We ran r2SCAN on a Ga atom (bonded to 4 O; 1.84 Å from the defect) at an O vacancy (charge +2; the missing O was bonded to 1 Ga and 2 Zn; nearest metals Ga at 1.8 Å, Zn at 2.1 Å, Zn at 2.5 Å, Zn at 3.2 Å and Zn at 3.6 Å) in amorphous Ga-Zn-O with Ga:Zn = 1:5 (remark: such values missed their lab check; a learned potential made the glass) and found that its gallium-71 quadrupolar coupling C_Q is 19.4 MHz and its quadrupole asymmetry parameter η is 0.48.
When a Ga atom (bonded to 5 O; to 4 O without the defect; 3.86 Å from the defect) at an O vacancy holding one H (charge +1; as H on metal; the missing O was bonded to 3 Ga; nearest metals Ga at 1.7 Å, Ga at 1.9 Å, Ga at 2.2 Å, In at 3.2 Å and Ga at 3.7 Å) in amorphous In-Ga-O with In:Ga = 1:2 is calculated with LAK on r2SCAN geometries (remark: such values missed their lab check; a learned potential made the glass; includes a lasting rearrangement of the glass; the sign means little, as η is near 1), the gallium-71 quadrupolar coupling C_Q is -18.5 MHz.
We ran HSE06 on r2SCAN geometries on a Ga atom (bonded to 4 O; 2.97 Å from the defect) at an O vacancy (charge +2; the missing O was bonded to 2 Ga and 1 Zn; nearest metals Zn at 2.6 Å, Ga at 2.9 Å, Ga at 3.0 Å, Zn at 3.1 Å and Zn at 3.2 Å) in amorphous indium gallium zinc oxide with an atomic ratio of In:Ga:Zn = 1:1:2 (remark: such values missed their lab check; a learned potential made the glass; includes a lasting rearrangement of the glass) and found that its gallium-71 quadrupolar coupling C_Q is 24.4 MHz.
When a Ga atom (bonded to 4 O; 3.82 Å from the defect) at an O vacancy holding two H (charge 0; as two H on metals; the missing O was bonded to 1 Ga and 2 Zn; nearest metals Ga at 1.8 Å, Zn at 2.0 Å, Zn at 2.1 Å, Zn at 2.8 Å and Zn at 3.7 Å) in amorphous Ga-Zn-O with Ga:Zn = 1:1 is calculated with r2SCAN (remark: such values missed their lab check; a learned potential made the glass; the sign means little, as η is near 1), the gallium-71 quadrupolar coupling C_Q is 13.6 MHz and the quadrupole asymmetry parameter η is 0.95.
When a Ga atom (bonded to 4 O; 2.83 Å from the defect) at an O vacancy (charge +2; the missing O was bonded to 1 In, 1 Ga and 1 Zn; nearest metals Ga at 2.4 Å, In at 2.5 Å, Zn at 2.6 Å, Ga at 2.8 Å and Zn at 3.3 Å) in amorphous InGaZnO4 of low density (5.24 g/cm³) is calculated with HSE06 on r2SCAN geometries (remark: such values missed their lab check; a learned potential made the glass), the gallium-71 quadrupolar coupling C_Q is -13.5 MHz.
When a Ga atom (neighbours O at 1.86, 1.88, 1.95, 1.97 and 2.12 Å; nearest metal In at 2.97 Å; 2.2 Å from the defect) at an O vacancy (charge +2; the missing O was bonded to 1 In and 2 Ga; nearest metals Ga at 2.1 Å, Ga at 2.2 Å, In at 2.8 Å, In at 3.4 Å and In at 3.5 Å) in amorphous indium gallium zinc oxide with an atomic ratio of In:Ga:Zn = 3:1:1 is calculated with LAK on r2SCAN geometries (remark: such values missed their lab check; a learned potential made the glass), the gallium-71 quadrupolar coupling C_Q is 20.5 MHz and the quadrupole asymmetry parameter η is 0.51.
When a Ga atom (bonded to 5 O; 3.25 Å from the defect) at interstitial H (charge -1; as H on metal; nearest metals In at 1.9 Å, In at 1.9 Å, In at 2.4 Å, In at 3.1 Å and In at 3.2 Å) in amorphous In-Ga-O with In:Ga = 3:1 is calculated with HSE06 on r2SCAN geometries (remark: such values missed their lab check; a learned potential made the glass; usually not the lowest form at this charge), the gallium-71 quadrupolar coupling C_Q is -14.3 MHz.
When a Ga atom (bonded to 4 O at 1.81 to 1.86 Å) (the higher in coupling of 2 such) in amorphous Ga-Zn oxide (Ga:Zn = 5:1) (defect-free, quenched sample 5) is calculated with HSE06 on r2SCAN geometries (remark: such values missed their lab check; a learned potential made the glass), the gallium-71 quadrupolar coupling C_Q is 16.1 MHz.